DFT results

r2SCAN+rVV10 gives an SnS-type monolayer of Si2STe (Si and S above, Si and Te below) (lowest form kept from a search in a 3×1 cell, on the polar form's lattice, space group P1) (remark: not checked against measurements; the gap closes away from the polar form, so it's sensitive to the k-mesh; only roughly relaxed, and may have returned to the polar or another known form) an E_tot w.r.t. the polar form of -541.00 meV per 4-atom cell.
r2SCAN+rVV10 predicts that monolayer SnTe in the SnS structure (in a form that is relaxed from a start with the two planes slid opposite ways, and the metals close together between the chalcogens, on the polar form's lattice) (remark: not checked against measurements) has an E_tot w.r.t. the polar form of 154.03 meV per 4-atom cell.
r2SCAN gives monolayer GeS in the SnS structure (at -1% biaxial strain, in a form that is relaxed from a start with the two planes slid opposite ways, and the metals close together between the chalcogens, on the polar form's lattice) (remark: not checked against measurements) an E_tot w.r.t. the polar form of 84.97 meV per 4-atom cell.
r2SCAN+rVV10 gives monolayer PbSe in the SnS structure (in a form with no polar shift, on its own relaxed lattice) (remark: not checked against measurements; it has no polar well) an E_tot w.r.t. the polar form of 0.00 meV per 4-atom cell.
PBEsol predicts that monolayer SnSe in the SnS structure (at +2% strain along the armchair axis with the other axis held, in a form that is relaxed from a start with the two planes slid opposite ways, and the metals close together between the chalcogens, on the polar form's lattice) (remark: not checked against measurements) has an E_tot w.r.t. the polar form of 285.44 meV per 4-atom cell.
r2SCAN+rVV10 gives an SnS-type monolayer of Pb2SSe (Pb and S above, Pb and Se below) (lowest form kept from a search in a 2×2 cell, on the polar form's lattice, space group Cmm2) (remark: not checked against measurements; only roughly relaxed, and may have returned to the polar or another known form) an E_tot w.r.t. the polar form of 3.00 meV per 4-atom cell, an absolute electrostatic potential step across it of 0.09 V and a thickness between the outermost atomic planes of 2.84 Å.
r2SCAN predicts that an SnS-type monolayer of PbGeSe2 (Ge and Se above, Pb and Se below) (in a form with the polar displacement along the diagonal, on its own relaxed lattice) (remark: not checked against measurements) has an E_tot w.r.t. the polar form of 40.27 meV per 4-atom cell.
LDA predicts that an SnS-type monolayer of SnSiSeTe (Si and Se above, Sn and Te below) (in a form with no polar shift, on its own relaxed lattice) (remark: not checked against measurements; the gap closes away from the polar form, so it's sensitive to the k-mesh) has an E_tot w.r.t. the polar form of 191.73 meV per 4-atom cell.
PBEsol gives an SnS-type monolayer of Pb2SeTe (Pb and Se above, Pb and Te below) (in a form with no polar shift, on the polar form's lattice) (remark: not checked against measurements) an E_tot w.r.t. the polar form of 0.54 meV per 4-atom cell.
LDA predicts that an SnS-type monolayer of PbSnTe2 (Sn and Te above, Pb and Te below) (in a form with no polar shift, on the polar form's lattice) (remark: not checked against measurements; it has no polar well) has an E_tot w.r.t. the polar form of 0.01 meV per 4-atom cell.
r2SCAN+rVV10 predicts that an SnS-type monolayer of Si2SSe (Si and S above, Si and Se below) (in a form with the polar displacement turned along the zigzag axis, on the polar form's lattice) (remark: not checked against measurements; the gap closes away from the polar form, so it's sensitive to the k-mesh; the gap closes, so it's sensitive to the k-mesh) has an E_tot w.r.t. the polar form of 1115.93 meV per 4-atom cell.
PBEsol gives monolayer SiTe in the SnS structure (in a form with the polar displacement along the diagonal, on its own relaxed lattice) (remark: not checked against measurements; the gap closes away from the polar form, so it's sensitive to the k-mesh; the gap closes, so it's sensitive to the k-mesh) an E_tot w.r.t. the polar form of 8.26 meV per 4-atom cell.
r2SCAN predicts that a single layer of SnS-type PbGeSSe with Ge and Se in the upper sublayer and Pb and S in the lower sublayer (in a form with no polar shift, on its own relaxed lattice) (remark: not checked against measurements) has an E_tot w.r.t. the polar form of 88.74 meV per 4-atom cell.
r2SCAN gives a single layer of SnS-type SnSiSSe with Si and Se in the upper sublayer and Sn and S in the lower sublayer (in a form with the polar displacement turned along the zigzag axis, on the polar form's lattice) (remark: not checked against measurements; the gap closes away from the polar form, so it's sensitive to the k-mesh) an E_tot w.r.t. the polar form of 736.54 meV per 4-atom cell.
r2SCAN+rVV10 predicts that SnS-structured SnS in the monolayer limit (at +2% biaxial strain, in a form that is relaxed from a start with the two planes slid opposite ways, and the metals close together between the chalcogens, on the polar form's lattice) (remark: not checked against measurements) has an E_tot w.r.t. the polar form of 337.21 meV per 4-atom cell.
HSE06 on r2SCAN+rVV10 geometries gives an SnS-type monolayer of Sn2SSe (Sn and S above, Sn and Se below) (in a form with no polar shift, on the polar form's lattice) (remark: not checked against measurements) an E_tot w.r.t. the polar form of 130.19 meV per 4-atom cell.
LDA predicts that a single layer of SnS-type SnGeSeTe with Ge and Te in the upper sublayer and Sn and Se in the lower sublayer (in a form with no polar shift, on the polar form's lattice) (remark: not checked against measurements) has an E_tot w.r.t. the polar form of 2.44 meV per 4-atom cell.
r2SCAN predicts that monolayer GeSe in the SnS structure (at +4% strain along the zigzag axis with the other axis held, in a form that is relaxed from a start with the two planes slid opposite ways, and the metals close together between the chalcogens, on the polar form's lattice) (remark: not checked against measurements) has an E_tot w.r.t. the polar form of -40.54 meV per 4-atom cell.
r2SCAN gives an SnS-type monolayer of SiGeSeTe (Si and Se above, Ge and Te below) (in a form with the polar displacement turned along the zigzag axis, on the polar form's lattice) (remark: not checked against measurements; the gap closes away from the polar form, so it's sensitive to the k-mesh) an E_tot w.r.t. the polar form of 853.48 meV per 4-atom cell.
r2SCAN gives an SnS-type monolayer of Sn2STe (Sn and S above, Sn and Te below) (in a form that is relaxed from a start with the two planes slid opposite ways, and the metals close together between the chalcogens, on the polar form's lattice) (remark: not checked against measurements; the gap closes away from the polar form, so it's sensitive to the k-mesh) an E_tot w.r.t. the polar form of 25.93 meV per 4-atom cell.
PBEsol predicts that monolayer SnGeTe2 in the SnS structure, Ge and Te on top, Sn and Te at the bottom (in a form that is relaxed from a start with the two planes slid opposite ways, and the metals close together between the chalcogens, on the polar form's lattice) (remark: not checked against measurements) has an E_tot w.r.t. the polar form of 112.96 meV per 4-atom cell.